tetragonal ordered NiZr0.625Ti0.375 (I4/mmm, no. 139) by DFT (r2SCAN) -> average volume per atom 15.2 Å³/atom
Ti3Zn2O (P4132) by DFT-PBEsol -> average volume per atom 12.8 Å³/atom